Within GGA-PBEsol, a (110)-oriented film of TiAu (~7 Å thick, outermost Au replaced by Cu) is found to have a net magnetization of 0.44 Bohr magnetons per atom.
Within revPBE, TiIrO3 (R3c, #161) is found to have a net magnetization of 0.19 Bohr magnetons per atom.
A (010)-oriented surface of CdMnZnTe3 (Imm2, #44) (6.6 Å thick film) was studied in PW91+U, where its net magnetization equals 0.83 Bohr magnetons per atom.
Within rev-vdW-DF2, a 2D sheet of CrSeTe (P3m1, #156) (thickness of 3 layers) is found to have a net magnetization of 0.78 Bohr magnetons per atom.
A 2D sheet of TiVTe4 (P2/m, #10) (1-layer slab) was studied in DFT-LDA, where its net magnetization equals 0.18 Bohr magnetons per atom.
Within GGA-PBEsol, a (010)-oriented surface of chromium(II) fluoride (CrF2) (P21/c, #14) (4.6 Å thick film) is found to have a net magnetization of 1.33 Bohr magnetons per atom.
Within GGA-PBE, a (100)-oriented surface of MnFe6 (C2/m, #12) (10.1 Å thick film) (remark: doubtful) is found to have a net magnetization of 1.36 Bohr magnetons per atom.
Within optB88-vdW, a (001)-oriented surface of rock-salt manganese(II) oxide (10.8 Å thick film) (remark: not the ground state) is found to have a net magnetization of 2.41 Bohr magnetons per atom.
Within AM05, a (100)-oriented surface of CsVAs2Te7 (C2, #5) (10.6 Å thick film) is found to have a net magnetization of 0.09 Bohr magnetons per atom.
Within r²SCAN, a (001)-oriented surface of CoPt (P2/m, #10) (6.5 Å thick film) is found to have a net magnetization of 1.19 Bohr magnetons per atom.
Within GGA-PBE, a (0001)-oriented surface of α-cobalt (10.1 Å thick film) is found to have a net magnetization of 1.71 Bohr magnetons per atom.
A (11-20)-oriented surface of CdMnTe2 (P-3m1, #164) (8.5 Å thick film) was studied in GGA-PBE, where its net magnetization equals 1.25 Bohr magnetons per atom.
Within r²SCAN, the (100) surface of TiVO4 (P-421m) (6.8 Å film) is found to have a net magnetization of 0.17 Bohr magnetons per atom.
Within RPBE, a 2D sheet of iron phosphorus trisulfide (FePS3) is found to have a net magnetization of 0.66 Bohr magnetons per atom.
Within PBE+D3(BJ), HfZr2VSe8 (C2/m, #12) is found to have a net magnetization of 0.10 Bohr magnetons per atom.
Within DFT-LDA, FeNiTlS2 (I-4m2, #119) (remark: not the ground state) is found to have a net magnetization of 0.41 Bohr magnetons per atom.